Crystal & Space group & System & Functional & Result \\
\hline
Y₃AlN & Pm3̄m & biaxial ε∥ = +0.8%, (111) plane & PBEsol & N(E) within ~0.2 eV of EF 0.388 states/eV per atom; direction-averaged Drude plasma frequency 3.191 eV; unscreened plasma energy in the basal plane 3.188 eV; free-carrier plasma energy in the c direction 3.197 eV; direction-averaged resistivity scaling figure of merit (ρ0λ) 22.39 10⁻¹⁶ Ω m²; (ρλ)_ab 22.36 10⁻¹⁶ Ω m² \\
ZrRhCuSi2 & I-4m2 & - & HSE12 & N(E) within ~0.2 eV of EF 0.295 states/eV per atom \\